Computed values

Ga₂In₂S₃Se (P3m1)
functional: HSE
calculated widest band gap in the vicinity of the Fermi level: 1.707 eV
calculated electronic gap between occupied and empty levels: 1.707 eV

(001)-oriented AgAsO₂ surface (C2), 12.6 Å film
functional: AM05
electron affinity χ: 2.7 eV

(10-10)-oriented ZrTa₂N₃ surface (P-62m), 4.6 Å film
functional: optB88-vdW
density of states N(E) averaged over approximately EF ± 0.2 eV: 0.525 states/eV per atom

Ge₂STe (P2₁/m)
functional: rVV10
formation energy from the elements: -0.2 eV atom⁻¹

ZnMgO₂ (P3m1)
functional: GGA-PBE
remark: doubtful: it includes the strain energy of another functional's geometry
formation energy from the elements: -2.1 eV atom⁻¹

InBP2 (P3m1), (11-20) surface, 3.7 Å film
functional: WC
remark: doubtful: it includes the strain energy of another functional's geometry
E_surf: 0.2 J m-2

(110)-oriented bcc iron surface (Im-3m), 17.7 Å film
functional: GGA-PBE
density of states N(E) averaged over approximately EF ± 0.2 eV: 1.035 states/eV per atom
spin polarization P close to the Fermi level: 28.78 %
max. atomic spin moment ms: 2.488 Bohr magnetons

Al₄AsP₂Sb (Pmm2)
functional: GGA-PBE
mean nearest-neighbour (NN) distance of phosphorus for a coordination number of 4: 2.425 Å

MoWO₆ (Pmc2₁)
functional: rVV10
formation energy from the elements: -2.2 eV atom⁻¹

wurtzite AlN (P63mc), neutral N vacancy, 48-atom cell
functional: GGA-PBE
total spin moment per cell: 0.999 Bohr magnetons
max. atomic spin moment ms: 0.090 Bohr magnetons

Bi₂SbTe₃ (P3m1), neutral antisite Sb on the Bi sublattice (site 2 of 4), 36-atom cell, from the pure elements
functional: SevenNet-0+D3(BJ) (machine-learned potential)
E_f: 0.2 eV

AlGaYN₃ (P2₁)
functional: SevenNet-0 (machine-learned potential)
volume per atom: 13 Å³/atom

(001)-oriented ε-iron monosilicide surface, 6.6 Å film
functional: SCAN
remark: doubtful: it includes the strain energy of another functional's geometry
E_surf: 2.9 J m-2

RuCo, (001)-oriented slab, about 12 Å thick
functional: optB88-vdW
vacuum work function: 4.9 eV

Te (tellurium) (P3₁21), substitutional P, 1 in 27
functional: GGA-PBE
remark: doubtful: the k-mesh, or the interpolation on it, may be too coarse
cell length a: 4.573 Å
cell length c: 5.792 Å
average bond length at the dopant site (2 nearest neighbors): 2.546 Å
relative variation of the volume per atom: -3.088 %

cotunnite-type barium bromide, Se replacing Br (3-fold site), 1 in 16
functional: GGA-PBEsol
calculated widest band gap in the vicinity of the Fermi level: 2.752 eV
calculated electronic gap between occupied and empty levels: 0.507 eV

(010)-oriented Ga₅P₂As₂Sb surface (Cm), 8.0 Å film
functional: GGA-PBEsol
E_surf: 0.7 J m-2

Al₄ZrBaSi₃Ge (Pm)
functional: GGA-PBE
formation energy from the elements: -0.2 eV atom⁻¹

alpha-LiSiNO, neutral antisite Li on the Si sublattice, 32-atom cell
functional: GGA-PBE
mean radial displacement of the defect's first coordination shell (positive outward): 0.185 Å
largest displacement magnitude among host-lattice atoms: 0.322 Å

Bi4I3Br (Cm)
functional: r²SCAN+D3(BJ)
calculated density: 6.756 g cm⁻³
mean nearest-neighbour (NN) spacing: 3.039 Å
cell length a: 14.54 Å
b-axis length: 4.337 Å
cell length c: 10.64 Å
conventional unit cell angle β: 108.2 °

phase III sodium sulfate, neutral O vacancy (3-fold site), 28-atom cell
functional: HSE06@PBE
calculated widest band gap in the vicinity of the Fermi level: 5.892 eV
calculated electronic gap between occupied and empty levels: 5.892 eV

(0001)-oriented beta-silicon nitride surface (P6₃/m), 7.3 Å film
functional: PBE+D3
remark: doubtful: it includes the strain energy of another functional's geometry
E_surf: 2.9 J m-2
measured: Si3N4 (phase not stated): mean surface energy 1.8 J/m² (clean powder)

GaAlN₂ (Cm)
functional: GGA-PBE
bulk modulus B: 183 GPa

(11-20)-oriented 2H-silicon surface, 15.3 Å film, hydrogen-capped
functional: PBE0@PBE
ionization potential (IP): 5.2 eV

(001)-oriented pyrite-type copper diselenide surface, 12.1 Å film
functional: GGA-PBEsol
vacuum work function: 5.0 eV

(010)-oriented PdPTe surface (Cm), 5.4 Å film
functional: MACE-MPA-0 (machine-learned potential)
remark: doubtful
E_surf: 0.4 J m-2

(010)-oriented AlBNP surface (Cm), 7.7 Å film
functional: PET-MAD-S 1.6 (machine-learned potential)
E_surf: 0.8 J m-2

SnGeSi2O8 (P-1)
functional: MACE-MPA-0 (machine-learned potential)
Hill-averaged shear modulus GH: 145.6 GPa
Young's modulus (Voigt–Reuss–Hill average): 361.5 GPa
highest zone-center phonon frequency of the computed cell: 832.2 cm^-1
excess enthalpy over a mechanical mixture of P21/c GeSiO₄ and P21/c SnSiO₄: 21.91 meV/atom

InZn₂AgSe₄ (P1), Sn replacing In, 1 in 4
functional: GGA-PBE
cell length a: 4.186 Å
b-axis length: 7.243 Å
cell length c: 7.361 Å
average bond length at the dopant site (4 nearest neighbors): 2.723 Å
relative variation of the volume per atom: 0.733 %

Na2PS3 (C2/m)
functional: PET-MAD-S 1.6 (machine-learned potential)
volume per atom: 23 Å³/atom

(0001)-oriented α-gallium oxide surface (R-3c), 9.0 Å film
functional: GGA-PBEsol
electron affinity χ: 4.1 eV
measured: Ga2O3 (C2/m): electron affinity 4 eV

FeCoPdNi (Pmmm), Cu substituting for Co, 25% Cu
functional: WC
density of states N(E) averaged over approximately EF ± 0.4 eV: 0.772 states/eV per atom
spin polarization P close to the Fermi level: -53.12 %
total spin moment per cell: 20.54 Bohr magnetons
max. atomic spin moment ms: 2.909 Bohr magnetons